HSE06 on r2SCAN geometries predicts that an O atom (neighbours Ga at 1.81 Å (which has 4 O), Zn at 1.92 Å (4 O), In at 2.17 Å (4 O); 3.32 Å from the defect) at an O vacancy (charge 0; the missing O was bonded to 2 In and 1 Ga; nearest metals In at 1.5 Å, Ga at 1.7 Å, In at 2.5 Å, Zn at 3.2 Å and In at 3.5 Å) in low-density a-InGaZnO4 (ρ = 5.53 g/cm³) (remark: such values missed their lab check; a learned potential made the glass) has a ¹⁷O quadrupole coupling constant (C_Q) of 4.39 MHz and a η (EFG) of 0.82.
rev-vdW-DF2 gives the reaction Ru(EtCp)(dmpd)* → Ru(cyclo[C(CHCH3)CHCHCHCH])(dmpd)* + H* on Ru(0001) precovered with 7.5 NH per nm² (1.59 nm² cell, dmpd: 2,4-dimethylpentadienyl) (remark: this method missed its lab check on clean surfaces' barriers; it binds differently on the clean surface) a ΔΔE_TS (covered − clean, each vs. gas phase) of 1.21 eV.